Simulation summary

Q: What does r2SCAN meta-GGA give for Sn-alloyed polar Pca2₁ HfO2 with Sn on 3.12% of cation sites (σ = 0, one Hf31SnO64 SQS supercell, coherent polarization reversal with polar/spacer layer exchange) (remark: not checked against measurements)?
A: The energy barrier for polarization reversal is 54.7 meV per formula unit, the energy of the switched state referenced to the as-built state, dopants staying on the same sites is -0.1 meV per formula unit and the Psp (half the switching charge along c) is 51.2 μC cm⁻².

Q: What does r2SCAN+rVV10 give for wurtzite Al0.75Sc0.25N with Y on 16.7% of the cation sites ((0001) film at 0% biaxial strain, one quasi-random Al28Sc12Y8N48 cell, lowest unconstrained path found for polarization reversal in 48 formula units) (remark: not checked against measurements)?
A: The energy barrier for polarization reversal is 49.7 meV per formula unit.